First-principles data

PBEsol+D3(BJ) predicts that a freestanding sheet of In2Ga2Se3Te (space group Pm, #6) (N = 2 layers) (remark: doubtful) has an electron affinity of 4.61 eV.

GGA-PBEsol gives the (0001) surface of Pt7Ag2 (space group P-31m) (6.9 Å film) a surface energy of 1.63 J/m2.

r2SCAN meta-GGA predicts that Sb replacing Te (next to 2 Cd and 2 Zn) in Cd3Zn2SeTe4 (space group F222, #22) (1 out of 12) has a cell length a of 6.227 angstrom, a b of 6.250 angstrom, a cell parameter along the c axis of 31.92 angstrom, an avg. dopant–NN distance (4 neighbors) of 2.679 angstrom and a volume change per atom of -0.203 %.

PBEsol+D3 gives Ag2Au2Sn (space group Cm, #8) an electronic density of states near the Fermi level (within about 0.4 eV) of 0.283 states/eV per atom.

r²SCAN+SOC gives YHf5N6 (space group C2/m, #12) (remark: doubtful: it includes the strain energy of another functional's geometry) an E_form of -1.90 eV atom⁻¹.

PBEsol+D3 gives BaSr2AlO (space group P4/mmm, #123) (remark: doubtful: the cell and its end members may not have kept one structure) a mixing enthalpy with respect to Pm-3m Ba3AlO and Pm-3m Sr3AlO of 7.615 meV atom⁻¹.

r²SCAN+rVV10 gives a neutral Se vacancy (site 2 of 4) in NbWMo2Se8 (space group Imm2, #44) (24-atom supercell) (remark: doubtful: the cell may not be fully relaxed) a max. displacement of host atoms of 0.039 angstrom.

r²SCAN+D3(BJ) predicts that ThOHCl (space group R-3m, #166) has a mean atomic volume of 16.8 Å³/atom.

GGA-PBEsol gives the (1 0 0) TaVSi surface (space group P4/nmm, #129) (5.3 Å thin film) a surface energy of 3.03 J/m2.

HISS gives the (0 1 0) Ga2Al2NP3 surface (space group Cm, #8) (7.3 Å thin film) an ionization potential (IP) of 6.31 eV.

GGA-PBEsol gives the (10-11) MnSn surface (space group P6/mmm, #191) (4.2 Å thin film) a vacuum work function of 4.15 eV.

r2SCAN meta-GGA gives Ni3Sn2In (space group Cmcm) a mean atomic volume of 17.1 Å³/atom.

HSE06 hybrid DFT gives the (1 0 0) BaNb2O6 surface (space group Pbam, #55) (6.1 Å thin film) a mean distance to the closest neighbouring atom of 1.960 angstrom, a film thickness (nucleus to nucleus) of 5.251 angstrom and a shortest nearest-neighbor distance of 1.781 angstrom.

HSE06 hybrid DFT gives a neutral Na vacancy in Na2Ga2SSe3 (space group C2, #5) (48-atom supercell) a computed largest energy gap near the Fermi level of 3.026 eV and a computed energy gap between occupied and unoccupied states of 0.000 eV.

GGA-PBEsol predicts that Li (space group Im-3m, #229) has a cell length a of 3.446 angstrom, a theoretical density of 0.563 g/cm^3, a mean distance to the closest neighbouring atom of 2.984 angstrom and a mean separation ⟨d⟩ between lithium and its 8 closest neighbors of 2.984 angstrom. In experiments on it, a = 3.51 Å (bcc, higher-temperature allotrope) and the density is 0.5326 g/cm³ (single crystal, 298 K).

TM predicts that U3WN8 (space group Pm-3m, #221) (remark: doubtful: the cell and its end members may not have kept one structure) has a mixing enthalpy with respect to Fm-3m UN2 and Fm-3m WN2 of 60.32 meV atom⁻¹.

r2SCAN meta-GGA gives Mg replacing Sc in ScTi2InC (space group P2/m, #10) (1 out of 6) a cell length a of 4.260 angstrom, a b of 4.261 angstrom, a cell parameter along the c axis of 4.452 angstrom, an avg. dopant–NN distance (2 neighbors) of 2.203 angstrom and a volume change per atom of -0.527 %.

optB88-vdW gives P replacing S in Sn2TeS6 (space group P-31m, #162) (1 out of 18) (remark: doubtful: it relaxed to a cell whose proportions differ from the given one's by over 8%) a computed largest energy gap near the Fermi level of 0.428 eV and a computed energy gap between occupied and unoccupied states of 0.000 eV.

HSE06 hybrid DFT predicts that CoAgSb2 (space group P-3m1) (remark: doubtful: the run may have ended in a false, metastable or unconverged electronic or spin state) has an electronic density of states near the Fermi level (within about 0.4 eV) of 0.365 states/eV per atom.

TASK gives the (10-11) GaSb surface (space group R-3m, #166) (11.1 Å thin film) an electronic density of states near the Fermi level (within about 0.2 eV) of 0.353 states/eV per atom.

r2SCAN meta-GGA predicts that a (100) film of SrSiAs2O8 (about 12 Å thick (on the ordered crystal's own axes)) has a vacuum work function of 7.53 eV.

r2SCAN meta-GGA predicts that a (110)-cut slab of NbMo (thickness ≈ 9 Å) has a vacuum work function of 4.43 eV.

HSE06 hybrid DFT predicts that a neutral In vacancy (next to 4 As) in AgIn3As2S2 (space group P-4m2) (32-atom cell, from the pure elements) (remark: doubtful: it includes the strain energy of another functional's geometry) has a defect formation enthalpy ΔH_f of 4.49 eV.

GGA-PBEsol predicts that Sn replacing As in Rb2AsP2 (space group Fmmm, #69) (1 out of 6) (remark: doubtful) has a M_tot per cell of 0.318 Bohr magnetons and a maximum local spin moment of 0.034 Bohr magnetons.